With PBEsol, we obtain for zinc-blende magnesium selenide in F-43m an electron band mass of 0.18 mₑ.

Calculations on FeBi2F8 in C2/m with LDA yield a net spin moment of 0.36 Bohr magnetons per atom.

With MACE-MPA-0 (machine-learned potential), we obtain for RuFeCoGa in P-42m a shear sound speed (polycrystalline) of 3.089 km s⁻¹ and a ΘD (elastic) of 439.5 K.

With r2SCAN+SOC, we obtain for ScTiPbN in P-3m1 (P-3m1 site ordering, fraction of unlike pairs = 17%) an atomic volume of 16.2 A^3/atom.

Calculations on PbZn2S3 in P3m1 with r2SCAN yield an atomic volume of 23.7 A^3/atom.

With SevenNet-0 (machine-learned potential), we obtain for Ni4B in R-3m a Hill-averaged shear modulus GH of 36.09 GPa, a Young's modulus E in the Hill approximation of 101.1 GPa, an elastic tensor component C11 of 226.8 GPa, an elastic tensor component C12 of 149.3 GPa, an elastic tensor component C13 of 124.2 GPa and an elastic tensor component C33 of 276.1 GPa.

Calculations on CoCuBi3 in P63mc with MACE-MPA-0 (machine-learned potential) yield a Hill-averaged shear modulus GH of 18.21 GPa, a Young's modulus E in the Hill approximation of 49.75 GPa, an elastic tensor component C11 of 82.34 GPa, an elastic tensor component C12 of 50.36 GPa, an elastic tensor component C13 of 54.54 GPa and an elastic tensor component C33 of 74.44 GPa.

With r2SCAN, we obtain for TaCr2B4 in Immm a mass density of 8.935 g/cc, an avg. NN distance rNN of 1.974 Å, an a of 3.006 Å, a b of 3.094 Å, a unit-cell parameter c of 13.12 Å and an average Ta-site bond length (12 nearest neighbors) of 2.384 Å.

With PBEsol, we obtain for Mn4Ni5 in I4/mmm (remark: not the ground state; doubtful) an atomic volume of 10.3 A^3/atom.

Calculations on MgCoSn in P4/nmm with HSE06 (remark: doubtful) yield a formation energy per atom of -0.14 eV atom⁻¹.

Calculations on Hf2MoMn3 in R-3m with MACE-MPA-0 (machine-learned potential) yield a Hill-averaged shear modulus GH of 60.23 GPa, a Young's modulus E in the Hill approximation of 162.6 GPa, an elastic tensor component C11 of 271.8 GPa, an elastic tensor component C12 of 132.6 GPa, an elastic tensor component C13 of 133.1 GPa and an elastic tensor component C33 of 285.2 GPa.

Calculations on C5H7N3O3 in P21/c with r2SCAN+D3(BJ) yield a lowest zone-center optical phonon frequency (negative if imaginary) of 30.88 1/cm.